Simulation summary

CuSn3Ti5 in P6_3/mcm, No. 193, 119Sn Mössbauer spectroscopy
functional: r2SCAN
tin isomer shift referenced to SnO2 or CaSnO3: 1.69 mm/s
electric quadrupole splitting at the tin nucleus: -0.79 mm/s
electric field gradient Vzz at Sn: 8.51 ×10²¹ V/m²
asymmetry parameter of the electric field gradient at Sn: 0.85

ordered LiSn0.5Ge0.5Se2 in Cm, No. 8, 119Sn Mössbauer spectroscopy
functional: r2SCAN+rVV10
tin isomer shift referenced to SnO2 or CaSnO3: 3.63 mm/s
electric quadrupole splitting at the tin nucleus: 0.79 mm/s
electric field gradient Vzz at Sn: -9.27 ×10²¹ V/m²
asymmetry parameter of the electric field gradient at Sn: 0.36

SeSn3Zr5 in P6_3/mcm, No. 193, 119Sn Mössbauer spectroscopy
functional: r2SCAN
tin isomer shift referenced to SnO2 or CaSnO3: 1.69 mm/s
electric quadrupole splitting at the tin nucleus: -1.04 mm/s
electric field gradient Vzz at Sn: 12.1 ×10²¹ V/m²
asymmetry parameter of the electric field gradient at Sn: 0.52

SnTbZn in P6_3/mmc, No. 194, 119Sn Mössbauer spectroscopy
functional: r2SCAN
tin isomer shift referenced to SnO2 or CaSnO3: 1.70 mm/s
electric quadrupole splitting at the tin nucleus: 0.36 mm/s
electric field gradient Vzz at Sn: -4.38 ×10²¹ V/m²
asymmetry parameter of the electric field gradient at Sn: 0.00